{"compound": "orthorhombic YZrNO2", "space_group": "I212121", "system": "P = 4 GPa", "method": "PBEsol", "hole mass (harmonic mean over directions) [m_e]": 1.034}